Q: What does r2SCAN+rVV10 give for ScMgCl₄ in No. 10?
A: The net moment is 0.00 μB per atom.

Q: What does r²SCAN give for Ru₂Ni₂La₂PbBaO₁₂ in No. 148?
A: The energy of formation is -2.08 eV per atom.

Q: What does r2SCAN+rVV10 give for BNO₄ in No. 57?
A: The net moment is 0.00 μB per atom.

Task: estimate the r²SCAN result for ordered Sn₀.₇₅Si₀.₂₅ in No. 2.
Answer: density 5.10 g/cm³, energy above competing phases 61 meV/atom, cohesive energy 3.55 eV/atom and states at Fermi level 0.03 per eV per atom

Q: What does r²SCAN give for VCr₂GaN₂ in No. 187?
A: The shear modulus is 129 GPa and the Young's modulus is 317 GPa.

Task: estimate the r²SCAN result for Y₂C in No. 164.
Answer: density 4.48 g/cm³, cohesive energy 5.68 eV/atom and states at Fermi level 0.588 per eV per atom

Task: estimate the HSE06 result for V₃Ga₂S₆ in No. 164.
Answer: computed band gap 1.35 eV

Q: What does r2SCAN+rVV10 give for SbAsSe4 in P1?
A: The volume is 27.2 Å³ per atom.

Task: estimate the the learned potential PET-MAD, at its own relaxed structure and not DFT's result for Zr2MoN4 in C2/m.
Answer: volume in a learned potential, at its own relaxed structure 11.45 Å³ per atom, formation energy in a learned potential, at its own relaxed structures -1.318 eV per atom and energy above rivals in a learned potential, at its own relaxed structures 76 meV per atom

Q: What does r²SCAN give for W2RhZn in P4/nmm?
A: The volume is 14.8 Å³ per atom.

Task: estimate the r²SCAN result for WCrCoCaSe₆ in No. 1 (remark: the magnetic order is undecided).
Answer: net moment 0.33 μB per atom

Q: What does r²SCAN give for Sn₄Ba₃Ge₂ (101̄3) in No. 164?
A: The work function is 3.31 eV.